Computed values

Compound	Symmetry	Case	Theory	Result
TaOSe	Cmmm	-	r2SCAN	formation energy -1.65 eV/atom
ordered InGa<sub>0.5</sub>Al<sub>0.5</sub>S<sub>3</sub>	Cm	-	LDA	formation energy -0.79 eV/atom
PbPd<sub>3</sub>Se<sub>4</sub>	Pmmm	-	LDA	density 7.487 g/cm³; mean distance to the nearest neighbour 2.463 Å; lattice constant a 3.629 Å; lattice constant b 3.750 Å; lattice constant c 13.73 Å; mean distance from the Se site to its first shell of neighbours 2.409 Å
MnFe<sub>5</sub>	P-3m1	-0.75% biaxial strain in the (0001) plane	r2SCAN	magnetic moment 2.02 μB/atom
YLuAl2O6	P-3m1, no. 164	+3.6% strain along [0001], no Poisson relaxation	MACE-MPA-0+D3(BJ) (machine-learned potential)	energy relative to the unstrained cell 12.48 meV/atom; uniaxial stress, positive in tension 9.253 GPa
YSc2GaN4	I-4m2	-	PET-OMat-S (machine-learned potential)	lowest optical phonon at the zone centre (negative if imaginary) -154.8 cm⁻¹
Ta<sub>3</sub>AlC<sub>2</sub>	P6<sub>3</sub>/mmc	-2% uniaxial strain along [1-100]	PBE	calculated band gap 0.00 eV
ordered Sc<sub>0.25</sub>In<sub>0.25</sub>Al<sub>0.5</sub>N	I-4	-3% biaxial strain in the (001) plane	LDA	volume 11.9 Å³/atom